DFT results

We ran DFT-HSE06 on Hg2BeTe3 (Cc) and found that its formation enthalpy is -0.33 eV atom⁻¹.

We ran r2SCAN+rVV10 on Zn2SiTe4 (I-42m) and found that its formation enthalpy is -0.33 eV atom⁻¹.